First-principles data

Hf2SnO (Fdd2), at 4 GPa
functional: PET-OMat-S (machine-learned potential)
volume: 17.7 Å³ per atom

LaCdGa2Al4 (P4/mmm)
functional: TM
density of states within about 0.2 eV of the Fermi level: 0.353 states/eV per atom